DFT results

- Cd3 Hg4 Mg1 Te8 [No. 6]: GGA-PBEsol theoretical gap between filled and empty levels 0.068 eV
- pyrite-type tin dioxide, Rh incorporated on the Sn sublattice (RhSn), 1 out of 16: HSE theoretical gap between filled and empty levels 1.802 eV, net spin moment of the cell 1 μB, largest spin moment on one atom 0.729 μB
- Ca4 O16 Pb1 Y7 [No. 5], mid pair: GGA-PBEsol theoretical gap between filled and empty levels 1.231 eV
- As2 K2 Si1 [No. 72], Se incorporated on the As sublattice (SeAs), 1 out of 12: TASK theoretical gap between filled and empty levels 0.984 eV
- Hg4 Se1 Te3 [No. 31], P incorporated on the Se sublattice (PSe), 1 out of 4: LDA theoretical gap between filled and empty levels 0.000 eV
- Cd2Hg3Te5 [Cm], neutral Cd-on-Hg antisite (site 2 of 2), 30-atom cell: TM theoretical gap between filled and empty levels 0.097 eV
- Ge1 Si9 Sn6 [No. 8], B incorporated on the Si sublattice (BSi) (site 8 of 9), 1 out of 27: r²SCAN theoretical gap between filled and empty levels 0.000 eV
- Cd1 Hg4 Te8 Zn3 [No. 8], Sb incorporated on the Hg sublattice (SbHg) (site 1 of 4), 1 out of 12: LDA theoretical gap between filled and empty levels 0.000 eV